Calculated properties

With HSE06 + Boltzmann transport with a constant relaxation time, we obtain for lithium in Im$\bar{3}$m (r2SCAN structure) (remark: the same calculation in r2SCAN missed its lab check on Hall coefficients for a constant mean free path) an ordinary R$_{H}$ at 295 K (low-field limit, negative if electron-like) of -1.27 ×10⁻¹⁰ m³/C. Calculations on Pd$_{5}$SnSi in P4/mmm (r2SCAN structure) with r2SCAN with spin–orbit coupling + Boltzmann transport with a constant relaxation time (remark: the same calculation in r2SCAN missed its lab check on Hall coefficients for a constant mean free path) yield an ordinary Hall coefficient R$_{0}$ at 295 K in a weak field parallel to a (negative for electron-like carriers) of 7.51 ×10⁻¹⁰ m³/C, an ordinary weak-field Hall coefficient at 295 K with the field along the c axis (negative for electron-like carriers) of 2.36 ×10⁻¹⁰ m³/C and a direction-averaged ordinary low-field Hall coefficient R$_{H}$ at 295 K (negative for electrons) of 5.79 ×10⁻¹⁰ m³/C. With HSE06 + Boltzmann transport with a constant relaxation time, we obtain for Bi2Nb3S6 in P63/mcm (r2SCAN structure) (remark: the same calculation in r2SCAN missed its lab check on Hall coefficients for a constant mean free path) an ordinary Hall coefficient R$_{0}$ at 295 K in a weak field parallel to a (negative for electron-like carriers) of 10.5 ×10⁻¹⁰ m³/C, an ordinary weak-field Hall coefficient at 295 K with the field along the c axis (negative for electron-like carriers) of 34.9 ×10⁻¹⁰ m³/C and a direction-averaged ordinary low-field Hall coefficient R$_{H}$ at 295 K (negative for electrons) of 18.6 ×10⁻¹⁰ m³/C. With LAK + Boltzmann transport with a constant relaxation time, we obtain for Zr$_{5}$Pd$_{9}$P$_{7}$ in Amm2 (r2SCAN structure, axes a < c < b) (remark: the same calculation in r2SCAN missed its lab check on Hall coefficients for a constant mean free path; a component's sign depends on the scattering that is assumed) an ordinary Hall coefficient R$_{0}$ at 295 K in a weak field parallel to a (negative for electron-like carriers) of -1.11 ×10⁻¹⁰ m³/C, an ordinary low-field Hall coefficient R$_{H}$ for B ∥ b at 295 K (negative for electrons) of -4.44 ×10⁻¹⁰ m³/C, an ordinary weak-field Hall coefficient at 295 K with the field along the c axis (negative for electron-like carriers) of 51.9 ×10⁻¹⁰ m³/C and a direction-averaged ordinary low-field Hall coefficient R$_{H}$ at 295 K (negative for electrons) of 15.4 ×10⁻¹⁰ m³/C. With LAK + Boltzmann transport with a constant relaxation time, we obtain for Ag$_{3}$O in P$\bar{3}$1m (r2SCAN structure) (remark: the same calculation in r2SCAN missed its lab check on Hall coefficients for a constant mean free path; it has a gap, or nearly one, in some functional, so may be no metal; a component's sign depends on the scattering that is assumed) an ordinary Hall coefficient R$_{0}$ at 295 K in a weak field parallel to a (negative for electron-like carriers) of -151 ×10⁻¹⁰ m³/C, an ordinary weak-field Hall coefficient at 295 K with the field along the c axis (negative for electron-like carriers) of -88.5 ×10⁻¹⁰ m³/C and a direction-averaged ordinary low-field Hall coefficient R$_{H}$ at 295 K (negative for electrons) of -130 ×10⁻¹⁰ m³/C. Calculations on Sr$_{2}$Cu$_{2}$O$_{5}$ in Pbam (r2SCAN structure, axes c < a < b) with PBEsol + Boltzmann transport with a constant relaxation time (remark: the same calculation in r2SCAN missed its lab check on Hall coefficients for a constant mean free path; it has a gap, or nearly one, in some functional, so may be no metal; the mean Hall coefficient's sign depends on the scattering that is assumed; so anisotropic that a polycrystal's value can lie far from the mean) yield an ordinary Hall coefficient R$_{0}$ at 295 K in a weak field parallel to a (negative for electron-like carriers) of -15.7 ×10⁻¹⁰ m³/C, an ordinary low-field Hall coefficient R$_{H}$ for B ∥ b at 295 K (negative for electrons) of -11.7 ×10⁻¹⁰ m³/C, an ordinary weak-field Hall coefficient at 295 K with the field along the c axis (negative for electron-like carriers) of 17.2 ×10⁻¹⁰ m³/C and a direction-averaged ordinary low-field Hall coefficient R$_{H}$ at 295 K (negative for electrons) of -3.39 ×10⁻¹⁰ m³/C. With LAK + Boltzmann transport with a constant mean free path, we obtain for β-palladium hydride (r2SCAN structure) (remark: the same calculation in r2SCAN missed its lab check; the lattice has imaginary phonons at 295 K in one or more functionals) an ordinary R$_{H}$ at 295 K (low-field limit, negative if electron-like) of -0.238 ×10⁻¹⁰ m³/C. With PBEsol + Boltzmann transport with a constant mean free path, we obtain for Ca2Hg in Pnma (r2SCAN structure, axes b < a < c) (remark: the same calculation in r2SCAN missed its lab check; so anisotropic that a polycrystal's value can lie far from the mean) an ordinary Hall coefficient R$_{0}$ at 295 K in a weak field parallel to a (negative for electron-like carriers) of -7.12 ×10⁻¹⁰ m³/C, an ordinary low-field Hall coefficient R$_{H}$ for B ∥ b at 295 K (negative for electrons) of -11.0 ×10⁻¹⁰ m³/C, an ordinary weak-field Hall coefficient at 295 K with the field along the c axis (negative for electron-like carriers) of -6.46 ×10⁻¹⁰ m³/C and a direction-averaged ordinary low-field Hall coefficient R$_{H}$ at 295 K (negative for electrons) of -8.19 ×10⁻¹⁰ m³/C. With PBEsol + Boltzmann transport with a constant mean free path, we obtain for SrNb4O6 in P4/mmm (r2SCAN structure) (remark: the same calculation in r2SCAN missed its lab check; the mean Hall coefficient's sign depends on the scattering that is assumed; so anisotropic that a polycrystal's value can lie far from the mean; numerically unsure, as it hardly conducts in one direction) an ordinary Hall coefficient R$_{0}$ at 295 K in a weak field parallel to a (negative for electron-like carriers) of -0.174 ×10⁻¹⁰ m³/C, an ordinary weak-field Hall coefficient at 295 K with the field along the c axis (negative for electron-like carriers) of -2.49 ×10⁻¹⁰ m³/C and a direction-averaged ordinary low-field Hall coefficient R$_{H}$ at 295 K (negative for electrons) of -0.946 ×10⁻¹⁰ m³/C. Calculations on CaAu in Cmcm (r2SCAN structure, axes a < c < b) with r2SCAN with spin–orbit coupling + Boltzmann transport with a constant mean free path (remark: the same calculation in r2SCAN missed its lab check; a component's sign depends on the scattering that is assumed) yield an ordinary Hall coefficient R$_{0}$ at 295 K in a weak field parallel to a (negative for electron-like carriers) of 0.042 ×10⁻¹⁰ m³/C, an ordinary low-field Hall coefficient R$_{H}$ for B ∥ b at 295 K (negative for electrons) of 0.353 ×10⁻¹⁰ m³/C, an ordinary weak-field Hall coefficient at 295 K with the field along the c axis (negative for electron-like carriers) of -1.28 ×10⁻¹⁰ m³/C and a direction-averaged ordinary low-field Hall coefficient R$_{H}$ at 295 K (negative for electrons) of -0.295 ×10⁻¹⁰ m³/C. Calculations on Zr$_{2}$CuSi$_{4}$ in Cmcm (r2SCAN structure, axes c < a < b) with LAK + Boltzmann transport with a constant mean free path (remark: the same calculation in r2SCAN missed its lab check; a component's sign depends on the scattering that is assumed; so anisotropic that a polycrystal's value can lie far from the mean) yield an ordinary Hall coefficient R$_{0}$ at 295 K in a weak field parallel to a (negative for electron-like carriers) of 8.56 ×10⁻¹⁰ m³/C, an ordinary low-field Hall coefficient R$_{H}$ for B ∥ b at 295 K (negative for electrons) of 1.17 ×10⁻¹⁰ m³/C, an ordinary weak-field Hall coefficient at 295 K with the field along the c axis (negative for electron-like carriers) of 11.6 ×10⁻¹⁰ m³/C and a direction-averaged ordinary low-field Hall coefficient R$_{H}$ at 295 K (negative for electrons) of 7.10 ×10⁻¹⁰ m³/C. Calculations on HfV2H4 in I41/a (r2SCAN structure) with PBEsol + Boltzmann transport with a constant mean free path (remark: the same calculation in r2SCAN missed its lab check) yield an ordinary Hall coefficient R$_{0}$ at 295 K in a weak field parallel to a (negative for electron-like carriers) of 1.24 ×10⁻¹⁰ m³/C, an ordinary weak-field Hall coefficient at 295 K with the field along the c axis (negative for electron-like carriers) of -2.52 ×10⁻¹⁰ m³/C and a direction-averaged ordinary low-field Hall coefficient R$_{H}$ at 295 K (negative for electrons) of -0.015 ×10⁻¹⁰ m³/C.